DFT results

HSE03+SOC predicts that Au5Zn3 (space group P4/mmm) (+0.5% biaxial strain in the (001) plane) has a calculated E$_g$ of 0.00 eV. HSE06 gives rhombohedral CrTa$_2$TiN$_4$ (space group R3m, #160) a calculated E$_g$ of 0.00 eV. HSE06 predicts that Ti4CoAl3 (space group Cm) has a calculated E$_g$ of 0.00 eV. HSE06+D3(BJ) gives monoclinic S (elemental sulfur) (space group P2$_1$/c, #14) (+1% biaxial strain in the (010) plane) a calculated E$_g$ of 3.32 eV. Experiment gives unstrained S (native sulfur, Fddd) a band gap of 2.6 eV (approximate). SCAN0 predicts that Al$_{2}$BiSbO$_{8}$ (space group Immm, #71) has a calculated E$_g$ of 3.07 eV. HSE06 predicts that Ru3CoNiCu5 (space group P4mm) (at 8 GPa) has a calculated E$_g$ of 0.00 eV. mBJ predicts that monoclinic InNbO$_4$ (indium orthoniobate) (space group P2/c, #13) (-1.6% uniaxial strain along [100]) has a calculated E$_g$ of 4.27 eV. GW (G₀W₀@HSE06) predicts that orthorhombic HfAg$_2$Cs$_2$S$_4$ (space group C222, #21) has a calculated E$_g$ of 3.48 eV.